Calculations on Li2InGaO4 [P2/m, No. 10] with MACE-MPA-0 (machine-learned potential) yield a volume per atom of 10.2 A^3/atom.

Calculations on ordered GeS0.25Se0.75 [P21, No. 4] (-2.4% [010] uniaxial strain) with rev-vdW-DF2 yield an energy difference ΔE with respect to the unstrained lattice of 0.968 meV atom⁻¹ and a tension-positive uniaxial stress of -0.536 GPa.